We ran r2SCAN on a substitutional fluorine impurity (F_O) in an amorphous oxide of Ga and Zn in the atomic ratio 1:5 (fourfold O site in the pristine host, with Ga at 1.82 Å and Zn at 1.94, 2.07 and 2.11 Å) (remark: a learned potential made the glass; not checked against measurements; one site in one model) and found that its Fermi level, counted upwards from the conduction band minimum, at which the ion takes two electrons and parts into a neutral O vacancy and a distant ion (charge +1) is 0.54 eV.

We ran HSE06 on F on O's site in amorphous InGaZnO4 (at an O site originally bonded to Ga at 1.85 Å, Zn at 2.05 Å, In at 2.16 Å, In at 2.55 Å) (remark: a learned potential made the glass; not checked against measurements; one site in one model) and found that its Fermi level, counted upwards from the conduction band minimum, at which the ion takes two electrons and parts into a neutral O vacancy and a distant ion (charge +1) is 0.61 eV.

When F on O's site in amorphous In-Ga-Zn oxide (In:Ga:Zn = 1:3:6) (at an O site originally bonded to In at 2.12 Å, Zn at 2.15 Å, In at 2.29 Å, In at 2.41 Å) is calculated with r2SCAN (remark: a learned potential made the glass; not checked against measurements; one site in one model), the Fermi level, counted upwards from the conduction band minimum, at which the ion takes two electrons and parts into a neutral O vacancy and a distant ion (charge +1) is 0.65 eV.

When a-InGaZnO (In:Ga:Zn = 1:2:1) with one O atom replaced by F (site: O, original bonds: O–Ga 1.85 Å, O–Ga 1.86 Å, O–In 2.22 Å) is calculated with r2SCAN (remark: a learned potential made the glass; not checked against measurements; one site in one model), the Fermi level, counted upwards from the conduction band minimum, at which the ion takes two electrons and parts into a neutral O vacancy and a distant ion (charge +1) is 0.91 eV.

When a-InGaZnO (In:Ga:Zn = 1:1:2) with one O atom replaced by F (oxygen site, nearest neighbors in the defect-free cell: Ga 1.90 Å, Zn 2.08 Å, In 2.09 Å, Zn 2.25 Å) is calculated with r2SCAN (remark: a learned potential made the glass; not checked against measurements; one site in one model; includes a lasting rearrangement of the glass), the Fermi level, counted upwards from the conduction band minimum, at which the ion takes two electrons and parts into a neutral O vacancy and a distant ion (charge +1) is 0.10 eV.

When a substitutional chlorine impurity (Cl_O) in an amorphous oxide of In and Ga in the atomic ratio 1:2 (site: O, original bonds: O–Ga 1.84 Å, O–Ga 1.88 Å, O–In 2.17 Å) is calculated with DD-PBE0 (remark: a learned potential made the glass; not checked against measurements; one site in one model; may include the glass's own relaxation), the Fermi level, counted upwards from the conduction band minimum, at which the ion takes two electrons and parts into a neutral O vacancy and a distant ion (charge +1) is 0.21 eV.

We ran r2SCAN on a substitutional fluorine impurity (F_O) in an amorphous oxide of In and Zn in the atomic ratio 1:2 (on a fourfold-coordinated O site with In neighbors at 2.11, 2.13, 2.26 and 2.32 Å in the defect-free host) (remark: a learned potential made the glass; not checked against measurements; one site in one model; may include the glass's own relaxation; includes a lasting rearrangement of the glass) and found that its Fermi level, counted upwards from the conduction band minimum, at which the ion takes two electrons and parts into a neutral O vacancy and a distant ion (charge +1) is 0.69 eV.

We ran HSE06 on Cl on O's site in amorphous In-Ga oxide (In:Ga = 3:1) (at an O site originally bonded to Ga at 1.89 Å, Ga at 1.98 Å, In at 2.15 Å, In at 2.45 Å) (remark: a learned potential made the glass; not checked against measurements; one site in one model; includes a lasting rearrangement of the glass) and found that its Fermi level, counted upwards from the conduction band minimum, at which the ion takes two electrons and parts into a neutral O vacancy and a distant ion (charge +1) is 1.11 eV.

We ran HSE06 (relaxed in HSE06) on F on O's site in amorphous In-Ga-Zn oxide (In:Ga:Zn = 4:2:3) (at an O site originally bonded to Ga at 1.88 Å, Zn at 2.05 Å, Zn at 2.06 Å, In at 2.41 Å) (remark: a learned potential made the glass; not checked against measurements; one site in one model) and found that its Fermi level, counted upwards from the conduction band minimum, at which the ion takes two electrons and parts into a neutral O vacancy and a distant ion (charge +1) is 0.58 eV.

We ran HSE06 on Cl on O's site in amorphous Ga-Zn oxide (Ga:Zn = 2:1) (at an O site originally bonded to Ga at 1.84 Å, Ga at 1.86 Å, Ga at 1.87 Å) (remark: a learned potential made the glass; not checked against measurements; one site in one model) and found that its Fermi level, counted upwards from the conduction band minimum, at which the ion takes two electrons and parts into a neutral O vacancy and a distant ion (charge +1) is -0.59 eV.

We ran HSE06 (relaxed in HSE06) on F on O's site in amorphous In-Ga-Zn oxide (In:Ga:Zn = 10:1:1) (at an O site originally bonded to In at 2.09 Å, In at 2.15 Å, In at 2.18 Å) (remark: a learned potential made the glass; not checked against measurements; one site in one model) and found that its Fermi level, counted upwards from the conduction band minimum, at which the ion takes two electrons and parts into a neutral O vacancy and a distant ion (charge +1) is 0.86 eV.

When a substitutional chlorine impurity (Cl_O) in an amorphous oxide of In and Zn in the atomic ratio 5:1 (averaged over sites) is calculated with r2SCAN (remark: a learned potential made the glass; not checked against measurements; the sites that gave a value needn't be typical; some of the neutral vacancies are shallow in r2SCAN, and may ionise in a larger cell), the Fermi level, counted upwards from the conduction band minimum, at which the ion takes two electrons and parts into a neutral O vacancy and a distant ion (charge +1) is 1.36 eV.

We ran HSE06 (relaxed in HSE06) on a substitutional fluorine impurity (F_O) in an amorphous oxide of In and Ga in the atomic ratio 1:5 (3-fold O site, pre-defect bonds to Ga of 1.87/1.91/1.92 Å) (remark: a learned potential made the glass; not checked against measurements; one site in one model; includes a lasting rearrangement of the glass) and found that its Fermi level, counted upwards from the conduction band minimum, at which the ion takes two electrons and parts into a neutral O vacancy and a distant ion (charge +1) is 0.26 eV.

When a-InGaZnO (In:Ga:Zn = 1:4:1) with one O atom replaced by F (3-fold O site, pre-defect bonds to Ga of 1.83/1.92/2.15 Å) is calculated with DD-PBE0 (remark: a learned potential made the glass; not checked against measurements; one site in one model), the Fermi level, counted upwards from the conduction band minimum, at which the ion takes two electrons and parts into a neutral O vacancy and a distant ion (charge +1) is -0.22 eV.

We ran HSE06 on a-InGaZnO (In:Ga:Zn = 2:1:2) with one O atom replaced by Cl (fourfold O site in the pristine host, with Zn at 2.01 Å and In at 2.08, 2.19 and 2.24 Å) (remark: a learned potential made the glass; not checked against measurements; one site in one model) and found that its Fermi level, counted upwards from the conduction band minimum, at which the ion takes two electrons and parts into a neutral O vacancy and a distant ion (charge +1) is 0.13 eV.

When amorphous In2O3 with one O atom replaced by F (on a fourfold-coordinated O site with In neighbors at 2.12, 2.12, 2.18 and 2.25 Å in the defect-free host) is calculated with HISS (remark: a learned potential made the glass; not checked against measurements; one site in one model), the Fermi level, counted upwards from the conduction band minimum, at which the ion takes two electrons and parts into a neutral O vacancy and a distant ion (charge +1) is 0.76 eV.